r2SCAN+SOC run on platinum gallium germanide (Pt₆Ga₈Ge) (space group R3̄, #148), (101̄1)-oriented surface, slab thickness = 11.8 Å finished: work function = 4.8 eV
DFT-PBEsol run on ZrSeTe, neutral Te-on-Se antisite in a sheet, 48-atom cell finished: work function = 5.0 eV
DFT-HSE06 run on yttrium platinum phosphide (Y₂Pt₆P) (space group R3̄m, #166), (0001)-oriented surface, slab thickness = 17.0 Å finished: work function = 4.7 eV
HISS run on Ag4Cu, (0001) film, about 11 Å thick ({111} on the underlying cubic axes), with Pd for the outermost Ag finished: work function = 5.3 eV
r2SCAN+SOC run on intermetallic Ca₅Pt₂(0 0 1) (space group C2/c, #15), slab thickness = 11.2 Å finished: work function = 2.9 eV
vdW-DF3-opt1 run on intermetallic YScIrZn(1 1 0) (space group F4̄3m, #216), slab thickness = 4.7 Å finished: work function = 3.3 eV
DFT (LDA) run on Ag₂AsS₃(0 1 0) (space group Imm2, #44), slab thickness = 17.1 Å finished: work function = 5.7 eV
r2SCAN+D3(BJ)+SOC run on intermetallic HfAuZn₄(112̄0) (space group P6/mmm, #191), slab thickness = 4.3 Å finished: work function = 4.3 eV